Computed values

We ran RPBE//r²SCAN+rVV10 on the etch step (*O)2SiF2 + COF2(g) → (*O)SiF3 + *OCOF (COF2 breaking the Si-O back bond; once the site has reacted with 1 HF) on amorphous SiO₂ with 4.1 × 10¹⁴ F atoms/cm² (at the Si that starts bonded to F at 1.56, F at 1.57, O at 1.60 and O at 1.60 Å, whose 1.60 Å bond breaks, 1.45 nm² cell) (remark: not checked against measurements; one patch of a glass that a learned potential made; one site of one small amorphous model; the surface is metastable, as it has a lower form) and found that its adsorption energy before reaction (negative if bound) is 0.26 eV, its reaction energy (from the separated reactants to the product) is 0.25 eV and its reaction energy (from the separated reactants to the product, at the best site found) is -0.04 eV.